DFT results

Calculations on Ga on Hf's site near the interface of amorphous HfO2 on amorphous InGaZn4O7 (6.1 Å into the amorphous HfO2 from interface 1, at a site bonded to 7 O) with HSE06 (remark: one site in one model; a metastable level; this method missed its lab check) yield a transition level above valence band of amorphous InGaZn4O7 (0/-1) of 1.27 eV, a transition level below conduction band of amorphous InGaZn4O7 (0/-1) of 1.20 eV, a transition level above valence band of amorphous HfO2 (0/-1) of 1.15 eV and a transition level below conduction band of amorphous HfO2 (0/-1) of 4.41 eV.
Calculations on V_O defect in the interface region of a-Al₂O₃ on a-InGaZn₄O₇ (z = 6.4 Å into a-InGaZn₄O₇ (z = 0 at interface 1), bonding neighbors: 1 Ga, 1 In, 2 Zn) with HISS (remark: one site in one model; a metastable level in HSE06; the same calculation in HSE06 missed its lab check) yield a transition level above valence band of amorphous InGaZn4O7 (+1/0) of 2.29 eV.